{"formula": "Mg4SeTe3", "sg": "I-42m", "xc": "GW (G0W0 from PBE)", "calculated smallest direct gap [eV]": 3.524}